compound & space group & system & theory & strain-induced change in total energy [meV/atom] & mean in-plane stress σ$_∥$ (positive = tensile) [GPa] \\
\hline
BiSbSe2Te & R3m & -1.2% biaxial strain in the (0001) plane & PBE+D3(BJ) & 2.078 & -0.971 \\
HfNbTi$_2$O$_8$ & Cm, No. 8 & under biaxial strain of -0.8% in the (100) plane & SevenNet-l3i5 (machine-learned potential) & 1.174 & -1.750 \\